Simulation summary

Sn2PbSi5 (space group Cm), Bi_Pb, 1 in 4; LDA; electronic density of states near the Fermi level (within about 0.4 eV) 0.158 states/eV per atom
ordered Mg0.25Zn0.75S (space group P-43m); MACE-MPA-0 (machine-learned potential); ΔE_mix vs. F-43m ZnS and F-43m MgS 8.825 meV atom⁻¹
BeCd2SSe2 (space group Imm2); HSE06@PBE; calculated smallest direct gap 1.917 eV
SnSi2Ge3 (space group P1), Al_Si (site 4 of 4), 1 in 12; PBEsol; a 4.036 Å; lattice parameter b 8.135 Å; length of lattice vector c 9.086 Å; average bond length at the dopant site (4 nearest neighbors) 2.497 Å; ΔV_atom/V_atom 0.301 %
Na3In2CoO6 (space group C2/m), (010) slab, 9.4 Å film; r2SCAN; average nearest-neighbor distance 2.083 Å; slab thickness d between the centres of the outermost atoms 7.762 Å; shortest interatomic distance d_min 1.938 Å
Sn2SeSO8, sheet; optB88-vdW (remark: doubtful); valence band maximum below the vacuum level 8.19 eV
Ta2MoSi6 (space group C222), (001) slab, 13.1 Å film; PBE; WF 4.12 eV
In2NAs (space group R3m), (11-20) slab, 7.7 Å film; PET-OMAD-S (machine-learned potential); surface formation energy 0.38 J/m^2